Computed values

Within r2SCAN+rVV10, Bi₃AsSe₃Te₃ (space group R3m) is found to have an atomic volume of 30.1 Å3/atom.

Hf₅Cr (space group Cmmm) was studied in DFT-r2SCAN, where its atomic volume equals 20.4 Å3/atom.